RuPt14Pd (P4/mmm), neutral Pt vacancy (site 2 of 5), 32-atom cell | r²SCAN | mean outward shift of the defect site's first shell of neighbours -0.064 Å | largest shift of a host atom 0.073 Å